DFT results

Task: estimate the r2SCAN+rVV10 result for ZnIn₂SnAs₄ (I-42m).
Answer: net magnetic moment 0.00 μB per atom

Q: What does r2SCAN+rVV10 give for Ni2V4O9 (Cc)?
A: The net magnetic moment is 0.13 μB per atom.

Task: estimate the HSE06 result for NiFe₈Ga₇Te₈O₄₈ (C2) (remark: the magnetic order is undecided).
Answer: net magnetic moment 0.12 μB per atom

Task: estimate the r2SCAN+rVV10 result for Sc3Mg2Tc (Cmmm).
Answer: net magnetic moment 0.00 μB per atom

Q: What does r2SCAN give for CoRh₁₈Zn₁₀B₈ (P4/mbm)?
A: The net magnetic moment is 0.00 μB per atom.

Task: estimate the r2SCAN result for GdCuPb (P6₃/mmc).
Answer: net magnetic moment 0.00 μB per atom

Task: estimate the r2SCAN result for Pt₅AgAs (P4/mmm).
Answer: net magnetic moment 0.00 μB per atom

Q: What does r2SCAN give for Ca₂Ni₇ (R-3m) (remark: the magnetic order is undecided)?
A: The net magnetic moment is 0.33 μB per atom.

Q: What does HSE06 give for Sb₆O₈Se (R-3)?
A: The net magnetic moment is 0.00 μB per atom.

Task: estimate the r2SCAN result for Tm₃Al₄ (Immm) (remark: 4f moments left out; the magnetic order is undecided).
Answer: net magnetic moment 0.13 μB per atom

Task: estimate the r2SCAN result for U₂Pt₂Sn (P4₂/mnm) (remark: the magnetic order is undecided).
Answer: net magnetic moment 0.02 μB per atom

Task: estimate the r2SCAN+rVV10 result for Ga₂BiTe (I4₁/amd).
Answer: net magnetic moment 0.00 μB per atom

Task: estimate the r2SCAN+U result for Mn₂₄ClF₄₇ (P1).
Answer: net magnetic moment 0.00 μB per atom

Task: estimate the r2SCAN+rVV10 result for TlGaF₆ (R-3).
Answer: net magnetic moment 0.00 μB per atom

Task: estimate the r2SCANh result for TlSc₂₄In₇S₄₈ (R3).
Answer: net magnetic moment 0.00 μB per atom

Q: What does r2SCAN+rVV10 give for La3Mg7Sn4 (C2/m)?
A: The net magnetic moment is 0.00 μB per atom.